Within r2SCAN, Sc5Al3N8 in Immm (remark: without LO-TO splitting) is found to have a highest optical phonon frequency at Γ of 716 cm⁻¹.

Na2MnGeS4 in No. 82 was studied in HISS, where its magnetic moment equals 0.0 μB per atom.

Zr3C in No. 12 was studied in r2SCAN+SOC, where its volume equals 19 Å³/atom.

Within r2SCAN+D3(BJ), BeZn4S5 in No. 119 is found to have an electron effective mass m* of 0.23 m₀.